Simulation summary

compound & symmetry & system & method & remark & result \\
\hline
beta-tin & - & - & PBEsol+D3(BJ) & - & DOS near E$_F$ (about ±0.2 eV) 0.467 states/eV per atom; average Fermi velocity 12.94 10⁵ m/s \\
AsClCuGa & - & atomically thin sheet & RPBE & - & DOS near E$_F$ (about ±0.2 eV) 0.513 states/eV per atom \\
B19 IrW & - & shear strain of +3.38% between the [001] and [010] directions & DFT (PBEsol) & - & DOS near E$_F$ (about ±0.2 eV) 0.610 states/eV per atom; average Fermi velocity 5.777 10⁵ m/s; strain energy 8.954 meV atom⁻¹; shearing stress 5.728 GPa \\
nickel oxide & - & atomically thin sheet, isotropic in-plane strain of -2% & DFT-LDA & - & DOS near E$_F$ (about ±0.2 eV) 1.119 states/eV per atom; spin polarization P close to the Fermi level -14.75 %; largest single-site spin moment (m$_{max}$) 0.480 Bohr magnetons \\
trigonal Co$_2$GePd$_2$Si & P3m1, #156 & uniaxially strained by -2.25% along [0001] & DFT-LDA & - & DOS near E$_F$ (about ±0.2 eV) 0.671 states/eV per atom \\
hexagonal S$_4$TaW & P-6m2, #187 & - & r²SCAN+rVV10 & - & DOS near E$_F$ (about ±0.2 eV) 0.375 states/eV per atom \\
orthorhombic S$_2$WZr & Pmm2, #25 & uniaxially strained by -1% along [010] & GFN1-xTB (tight binding) & doubtful: it relaxed to a cell whose proportions differ from the given one's by over 8% & DOS near E$_F$ (about ±0.2 eV) 0.825 states/eV per atom; average Fermi velocity 2.111 10⁵ m/s; strain energy 0.727 meV atom⁻¹; uniaxial normal stress (compression negative) -1.189 GPa \\
VMo3P4 & Pmm2 & - & r2SCAN meta-GGA & - & DOS near E$_F$ (about ±0.2 eV) 0.527 states/eV per atom \\
rhombohedral Al$_3$Ti$_2$ & R-3m, #166 & at the lattice parameters of Co$_2$Al$_3$ & DFT (PBEsol) & - & DOS near E$_F$ (about ±0.2 eV) 0.916 states/eV per atom; unscreened plasma energy averaged over polarisation directions 4.996 eV; intraband plasma frequency ω$_p$ (E ∥ ab) 5.543 eV; ω$_p$ ∥ c 3.664 eV; bulk resistivity × MFP, directional mean 7.762 10⁻¹⁶ Ω m²; ρ$_{0λ}$ within the basal plane 6.638 10⁻¹⁶ Ω m² \\
trigonal FePd$_2$ & P-3m1, #164 & - & MS2 & - & DOS near E$_F$ (about ±0.2 eV) 0.740 states/eV per atom; average Fermi velocity 4.644 10⁵ m/s; spin polarization P close to the Fermi level -62.02 %; largest single-site spin moment (m$_{max}$) 3.191 Bohr magnetons \\
tetragonal O$_2$Se$_2$VY & P-4m2, #115 & pressure: 6 GPa & DFT (PBE) & - & DOS near E$_F$ (about ±0.2 eV) 0.555 states/eV per atom \\
rhombohedral AlCuOSe & R3m, #160 & - & PBE+D3(BJ) & - & DOS near E$_F$ (about ±0.2 eV) 0.242 states/eV per atom; average Fermi velocity 4.823 10⁵ m/s \\
trigonal AlGeHPb & P3m1, #156 & - & LDA (VWN) & - & DOS near E$_F$ (about ±0.2 eV) 0.121 states/eV per atom \\
NbS$_4$W & - & atomically thin sheet & DFT (PBE) & - & DOS near E$_F$ (about ±0.2 eV) 0.443 states/eV per atom \\
MgAl & R-3m & - & DFT (PBE) & - & DOS near E$_F$ (about ±0.2 eV) 0.398 states/eV per atom; average Fermi velocity 12.28 10⁵ m/s \\
orthorhombic H$_6$MgMnSn$_2$ & Amm2, #38 & - & DFT (PBE) & - & DOS near E$_F$ (about ±0.2 eV) 0.237 states/eV per atom; spin polarization P close to the Fermi level -34.36 % \\
rhombohedral C$_5$Mo$_2$Si$_2$Ti & R3m, #160 & uniaxially strained by +4.5% along [1-100] & DFT (PBE) & - & DOS near E$_F$ (about ±0.2 eV) 0.407 states/eV per atom; strain energy 17.56 meV atom⁻¹; uniaxial normal stress (compression negative) 10.60 GPa \\
cubic MnOsTi$_2$ & Fm-3m, #225 & pressure: 4.5 GPa & DFT (PBEsol) & - & DOS near E$_F$ (about ±0.2 eV) 0.667 states/eV per atom; average Fermi velocity 4.300 10⁵ m/s; spin polarization P close to the Fermi level -22.18 %; largest single-site spin moment (m$_{max}$) 0.629 Bohr magnetons \\
trigonal Hf$_3$Se$_4$Te$_2$ & P-3m1, #164 & - & DFT (PBEsol) & - & DOS near E$_F$ (about ±0.2 eV) 0.216 states/eV per atom \\
WC-type molybdenum monocarbide & - & pressure: 12 GPa & LDA (VWN) & - & DOS near E$_F$ (about ±0.2 eV) 0.210 states/eV per atom; average Fermi velocity 5.700 10⁵ m/s; unscreened plasma energy averaged over polarisation directions 4.322 eV; intraband plasma frequency ω$_p$ (E ∥ ab) 4.479 eV; ω$_p$ ∥ c 3.991 eV; bulk resistivity × MFP, directional mean 16.00 10⁻¹⁶ Ω m² \\
hexagonal manganese telluride & P6$_3$/mmc, #194 & biaxially strained by +3.6% in the (0001) plane, cell otherwise fixed & TPSS & doubtful & DOS near E$_F$ (about ±0.2 eV) 0.148 states/eV per atom \\
C40 vanadium disilicide & - & (0001) biaxial strain, ε = +2% & DFT (PBE) & - & DOS near E$_F$ (about ±0.2 eV) 0.562 states/eV per atom \\
cubic O$_3$PbSb & Pm-3m, #221 & - & PW91 & - & DOS near E$_F$ (about ±0.2 eV) 0.143 states/eV per atom \\
orthorhombic Ge$_4$NbTi$_3$ & Pmmm, #47 & - & DFT (PBEsol) & - & DOS near E$_F$ (about ±0.2 eV) 0.585 states/eV per atom \\
hexagonal zinc selenide & P6$_3$/mmc, #194 & - & LDA (VWN) & doubtful & DOS near E$_F$ (about ±0.2 eV) 0.115 states/eV per atom \\
hexagonal O$_3$ReSr & P6$_3$mc, #186 & - & DFT (PBEsol) & - & DOS near E$_F$ (about ±0.2 eV) 0.435 states/eV per atom \\
hexagonal GaSi & P6$_3$mc, #186 & - & DFT (PBEsol) & - & DOS near E$_F$ (about ±0.2 eV) 0.372 states/eV per atom; average Fermi velocity 9.323 10⁵ m/s; energy per atom referenced to the I-4m2 structure 96.23 meV atom⁻¹ \\
trigonal Co$_2$RuSi$_6$ & P-3m1, #164 & - & r2SCAN meta-GGA & - & DOS near E$_F$ (about ±0.2 eV) 0.316 states/eV per atom \\
cubic BaBiNaO$_6$Sn & F-43m, #216 & - & DFT (PBE) & doubtful & DOS near E$_F$ (about ±0.2 eV) 0.241 states/eV per atom \\
trigonal niobium disulfide & P-3m1, #164 & - & optB88-vdW & - & DOS near E$_F$ (about ±0.2 eV) 0.627 states/eV per atom; average Fermi velocity 4.244 10⁵ m/s \\
tetragonal Al$_2$NiRu & P4/mmm, #123 & (001) biaxial strain, ε = -3% & r2SCAN meta-GGA & - & DOS near E$_F$ (about ±0.2 eV) 0.329 states/eV per atom; average Fermi velocity 5.693 10⁵ m/s \\
rhombohedral C$_2$MoTi & R-3m, #166 & - & r2SCAN meta-GGA & - & DOS near E$_F$ (about ±0.2 eV) 0.319 states/eV per atom; average Fermi velocity 5.378 10⁵ m/s \\